{"formula": "orthorhombic TaVN₂", "sg": "#25", "case": "-1% uniaxial strain along [100]", "xc": "revPBE", "E_strain [meV/atom]": 2.509, "uniaxial stress (tension positive) [GPa]": -7.886}
{"formula": "monoclinic Mg₅ZnO₆", "sg": "#10", "case": "+2.25% shear strain between [001] and [100]", "xc": "GGA-PBE", "E_strain [meV/atom]": 1.433, "shear stress component [GPa]": 2.101}